Computed values

formula  space group  system  method  result
delafossite CuAlO2  R-3m  +1% biaxial strain in the (0001) plane, other dimensions held  rigid-ion Morse (force field)  lowest zone-centre optic mode frequency (negative when imaginary) -77.67 cm-1
cubic AlMoWTa  F$\bar{4}$3m, No. 216  -  DFT-PBEsol  ΔE$_{f}$ 0.1 eV/atom